First-principles data

When SrBaNa2B2O6 (Cm) is calculated with hybrid DFT (HSE06) (remark: doubtful: it includes the strain energy of another functional's geometry), the mixing enthalpy with respect to C2/m NaBaBO3 and C2/m NaSrBO3 is 4.660 meV atom⁻¹.